First-principles data

crystal & space group & method & result \\
\hline
Ta2VRu & P4/mmm, tetragonal & r2SCAN & unscreened Drude plasma frequency ħω_p 5.05 eV; first (lowest) plasmon energy 16.44 eV; α_s (opaque sample) 38 %; daylight transmittance of a 10 nm film 13 %; width of the photon-energy range with hyperbolic dispersion 0.00 eV; mean imaginary part of the interband dielectric function from 800 to 2500 nm 43 \\
Cs2PbBe2Se4 & C2/m & r2SCAN+rVV10 shifted to the HSE06 gap & calculated excess of the optical onset over the energy gap 0.61 eV; direct absorption edge (α = 10 μm⁻¹) 3.59 eV; optical absorption coefficient for vertical transitions at a wavelength of 589 nm 0.19 per μm; maximum theoretical PV efficiency for a 0.5-micrometer-thick absorber (direct absorption only) 11.4 % \\